First-principles data

TiMoN in P4/nmm; HISS; theoretical bandgap energy: 0.0 eV
MgCdSSe in P3m1, +3% biaxial strain in the (0001) plane, other dimensions held; HSE; theoretical bandgap energy: 2.2 eV
Cu2Tl2Se3S in C2, at 4 GPa; MGGAC; theoretical bandgap energy: 0.0 eV
Mg2BeBN3 in P63/mmc; mTASK; theoretical bandgap energy: 4.7 eV